Simulation summary

WNi3 [P6_3/mmc], +3.6% biaxial strain in the (11-20) plane, other dimensions held; DFT (r2SCAN); D(E) averaged from about 0.2 eV below to about 0.2 eV above E_F: 0.873 states/eV per atom; total energy per atom referenced to zero strain: 49.65 meV atom⁻¹; mean biaxial stress (tension positive): 17.77 GPa
Ti3B2O [C2/c]; r2SCAN-L; D(E) averaged from about 0.4 eV below to about 0.4 eV above E_F: 0.266 states/eV per atom
Al2In2NPAs2 [Amm2]; hybrid DFT (HSE06) (remark: doubtful: it includes the strain energy of another functional's geometry); enthalpy of formation: -0.38 eV atom⁻¹
MoMnCo6 [P-6m2]; hybrid DFT (HSE06); net magnetization: 2.06 μB per atom